Simulation summary

cubic diamond (C), chromium on a lattice site (CrC), neutral defect with 2 unpaired electrons, concentration 1 × 10²⁰ cm⁻³, T = 300 K, RTA by r²SCAN + T-matrix and Boltzmann transport (remark: this method missed its lab check; leaves out scattering by the defect's spin or reorientation) -> phonon frequency f_50 at 50% of the accumulated κph 5.9 THz, phonon mean free path at 50% cumulative thermal conductivity 330 nm
monoclinic HfO2 (P21/c), scandium on the hafnium site (ScHf), BTE-RTA, T = 300 K, q = -1, n_def = 1e20 cm⁻³, carrier-phonon scattering not included by HSE06 (partly with r²SCAN force constants) + T-matrix and Boltzmann transport (remark: the same calculation in r2SCAN missed its lab check on dopants that give free carriers; the defect's scattering is probably a little low; the host's anharmonic force constants fit less well than usual) -> phonon frequency f_50 at 50% of the accumulated κph 2.2 THz, phonon mean free path at 50% cumulative thermal conductivity 43 nm
MgO, chromium on the magnesium site (CrMg), charge state +1, 3 unpaired electrons, free-carrier scattering neglected, defect concentration 1 × 10²⁰ cm⁻³, T = 300 K, RTA by HSE06 (partly with r²SCAN force constants) + T-matrix and Boltzmann transport (remark: the same calculation in r2SCAN missed its lab check on dopants that give free carriers; the defect's scattering is probably a little low; leaves out scattering by the defect's spin or reorientation) -> phonon frequency f_50 at 50% of the accumulated κph 6.1 THz, phonon mean free path at 50% cumulative thermal conductivity 39 nm
InP, calcium on the indium site (CaIn), BTE-RTA, T = 300 K, q = -1, n_def = 1e20 cm⁻³, carrier-phonon scattering not included by r²SCAN + T-matrix and Boltzmann transport (remark: this method missed its lab check on dopants that give free carriers; the defect's scattering is probably a little low) -> phonon frequency f_50 at 50% of the accumulated κph 1.1 THz, phonon mean free path at 50% cumulative thermal conductivity 270 nm
Si, germanium on a lattice site (GeSi), neutral defects, 1 × 10²⁰ cm⁻³, 300 K, RTA by PBEsol (partly with r²SCAN force constants) + T-matrix and Boltzmann transport (remark: the same calculation in r2SCAN missed its lab check) -> phonon frequency f_50 at 50% of the accumulated κph 1.6 THz, phonon mean free path at 50% cumulative thermal conductivity 1300 nm
alpha-Al2O3, manganese on the aluminum site (MnAl), charge state +1, 3 unpaired electrons, free-carrier scattering neglected, defect concentration 1 × 10²⁰ cm⁻³, T = 300 K, RTA by r²SCAN + T-matrix and Boltzmann transport (remark: this method missed its lab check on dopants that give free carriers; the defect's scattering is probably a little low; leaves out scattering by the defect's spin or reorientation) -> phonon frequency f_50 at 50% of the accumulated κph 4.7 THz, phonon mean free path at 50% cumulative thermal conductivity 57 nm
3C-SiC, aluminum on the carbon site (AlC), charge state +1, 2 unpaired electrons, free-carrier scattering neglected, defect concentration 1 × 10²⁰ cm⁻³, T = 300 K, RTA by PBEsol (partly with r²SCAN force constants) + T-matrix and Boltzmann transport (remark: the same calculation in r2SCAN missed its lab check on dopants that give free carriers; the defect's scattering is probably a little low; leaves out scattering by the defect's spin or reorientation; may not be converged in the phonon mesh; rough, as its electronic state depends on the k-points; sensitive to a small gap between the defect's levels) -> phonon frequency f_50 at 50% of the accumulated κph 1.8 THz, phonon mean free path at 50% cumulative thermal conductivity 2300 nm
ZnInGaO4 (R3m), arsenic on the gallium site (AsGa), BTE-RTA at 300 K, ordered configuration, neutral defect density 1 × 10^20 cm^-3 by HSE06 (partly with r²SCAN force constants) + T-matrix and Boltzmann transport (remark: the same calculation in r2SCAN missed its lab check; the real, disordered material conducts heat much less well) -> phonon frequency f_50 at 50% of the accumulated κph 1.3 THz, phonon mean free path at 50% cumulative thermal conductivity 230 nm